First-principles data

PBE run on CaBeF4 (Cmcm, #63) finished: calculated band gap = 7.6 eV
r2SCAN run on LiReMn2H6 (Fm-3m, #225) finished: largest atomic moment = 4.18 μB, magnetisation = 0.00 T, lead of parallel spins over the best other order = -184 meV per magnetic atom
r2SCAN run on Ag2Zr2F11 (Cmmm) finished: density = 4.17 g/cm³, cohesive energy = 4.82 eV/atom
DD-r2SCANH with spin-orbit coupling run on BaLu2F8 (C2/m, #12) finished: excess of the least direct gap over the band gap by DD-r2SCANH = 0.11 eV